{"compound": "bare Ge(100) slab with p(2×2) dimer buckling", "system": "surface Ge atom (bonded to H and 3 Ge; 0.4 Å below the adsorbate-free surface's top heavy atom) beside reacted HBr (split into Br (on Ge) and H (on Ge)), coverage 0.78 per nm²", "method": "PBEsol ΔSCF on r2SCAN+rVV10 geometries", "remark": "its lab check passed, but had no case like this; a 3p hole stands in for the 3d one; other products may be lower", "core-level Ge 3d5/2 binding energy (from the vacuum level of the adsorbate-free surface, calibrated to one measured line) [eV]": 33.99, "core-level Ge 3d5/2 binding-energy shift (relative to the substrate's own line) [eV]": 0.17}
{"compound": "Si0.5Ge0.5(100)-(2×1), with one H on each dimer atom", "system": "surface Ge atom (bonded to 2 H and 2 Ge; 0.1 Å above the adsorbate-free surface's top heavy atom) beside intact adsorbed O3, coverage 0.82 per nm²", "method": "PBEsol ΔSCF on r2SCAN+rVV10 geometries", "remark": "one random arrangement of the alloy; a 3p hole stands in for the 3d one; at best metastable, as a reacted form is lower; a bond of the surface opens", "core-level Ge 3d5/2 binding energy (from the vacuum level of the adsorbate-free surface, calibrated to one measured line) [eV]": 34.07, "core-level Ge 3d5/2 binding-energy shift (relative to the substrate's own line) [eV]": 0.39}